First-principles data

Formula & Symmetry & Case & Theory & Remark & Result \\
\hline
monoclinic ordered Ga1.5Al0.5O3 & Cm & uniaxial strain ε = -2% along [010] & DFT (PBEsol) & - & maximum distance from Al to its first-shell neighbors 1.810 Å; average Poisson strain 0.570 % \\
hexagonal PtSrSb & P-6m2 & biaxially strained by +1.5% in the (0001) plane & DFT (r2SCAN) & without LO-TO splitting & maximum zone-center phonon frequency (no LO-TO splitting) 170 cm⁻¹ \\